Simulation summary

PBEsol predicts that Si substituting for Ti in a TiN(001)/monoclinic HfO₂(010)/TiN(001) stack carrying 7.5 extra O atoms per nm² (electrode surface layer at interface 1, local coordination 5×N + 1×O, areal concentration 9.4×10¹³ cm⁻²) (remark: one site in one model; not checked against measurements) has a defect formation energy (DFE) at the electrode EF for Si and Ti(hcp) reservoirs of 2.63 eV.